| Crystal | Symmetry | lab value | Theory | Formation energy [eV per atom] |
|---|---|---|---|---|
| NiZrSe5 | P-1 | - | r²SCAN+rVV10 | -0.83 |
| TeO3 | Fddd | TeO3 (R-3c): formation enthalpy -348 kJ/mol (298 K) | DFT (r2SCAN) | -0.88 |